DFT results

formula  symmetry  case  method  remark  result
rock-salt LaP  Fm-3m  -  r²SCAN  doubtful: so small a gap may close between the k-points  calculated energy band gap 0.09 eV
ordered CuIn0.5Al0.5O2  C2/m  -  GGA-PBE  -  formation energy from the elements -1.55 eV/atom
BiLiS2  P4/mmm  biaxially strained by +1.5% in the (001) plane  GGA-PBE  -  volume per atom 22.4 Å3/atom
TaNb3O8  Pmmm  +2% biaxial strain in the (010) plane, other dimensions held  GGA-PBE  -  density of states within about 0.4 eV of the Fermi energy 0.507 states/eV per atom; elastic strain energy 16.41 meV atom⁻¹; mean in-plane stress σ∥ (positive = tensile) 10.56 GPa
NiCo2Mn  Pmm2  -  GGA-PBE  -  density of states within about 0.2 eV of the Fermi energy 1.471 states/eV per atom; average Fermi velocity 1.855 10⁵ m/s; spin polarisation near the Fermi level 16.61 %; largest local spin magnetic moment μ_spin 2.244 μB
Cd3ZnS4  P3m1  on the lattice of Cd3ZnSe4  PBE0@PBE  -  calculated energy band gap 2.62 eV
ordered Si0.5Ge0.5  R-3m  -  PET-OMAD-S (machine-learned potential)  -  lowest ω_opt(Γ) (< 0 if imaginary) 69.52 1/cm
V2Rb2O5F2  C2/c  -  PBE+U  -  magnetization M 0.00 μB/atom
In2GaSe3  -  sheet, +0.5% uniaxial strain along a shortest lattice vector  WC  -  calculated energy band gap 1.59 eV
Mn5MgO8  C2  -  PBE+U  -  magnetization M 0.36 μB/atom
KSbSeTe  -  isolated sheet  GGA-PBEsol  -  mean nearest-neighbor separation 2.786 Å; geometric thickness (center to center of the outermost atoms) 9.987 Å; a 4.339 Å; b lattice parameter 4.580 Å; average of the 6 shortest interatomic distances from the K site 3.257 Å
Ni5CoFe6  P4/mmm  biaxially strained by +1% in the (001) plane  MACE-MPA-0 (machine-learned potential)  -  elastic strain energy 1.538 meV atom⁻¹; mean in-plane stress σ∥ (positive = tensile) 2.076 GPa